| Crystal | Space group | Case | Method | Formation energy [eV] |
|---|---|---|---|---|
| RuCu3Al8 | C222 | neutral Al-site vacancy (next to 11 Al and 4 Cu), 36-atom cell, from the pure elements | DFT-PBEsol | 1.20 |